First-principles data

YSc2InN4 [R3m], Mg substituting for Sc (site 1 of 2), under -2.4% of biaxial strain in the (0001) plane, 25% Mg
functional: DFT-PBEsol
remark: doubtful
lattice constant c: 32.02 Å

HfO2 [P42/nmc]
functional: DFT-PBE
lattice constant c: 5.229 Å
density: 10.38 g/cm³
mean distance from Hf to its 4 nearest neighbours: 2.064 Å
expt.: HfO2 (phase not stated): density = 10.1 g/cm³